cubic ZrWTc2(110) (Fm-3m, cubic); r2SCAN; work function: 4.45 eV
orthorhombic Mg5In3(001) (Fmmm, orthorhombic); r2SCAN; work function: 3.69 eV
orthorhombic Ti4CrCuGe5(100) (I222, orthorhombic); r2SCAN; work function: 4.86 eV
tetragonal NbRh4Pt4(211) (I4/mmm, tetragonal); r2SCAN; work function: 4.69 eV
tetragonal Zr2Ga(112) (I4/mcm, tetragonal); r2SCAN; work function: 3.53 eV
hexagonal Zr5AlSn3(11-22) (P63/mcm, hexagonal); r2SCAN; work function: 3.97 eV
MgTi4Co5 (R-3m), (11-20) surface; PBEsol; work function: 4.31 eV
orthorhombic Ti3NbC4(201) (Cmmm, orthorhombic); r2SCAN; work function: 4.02 eV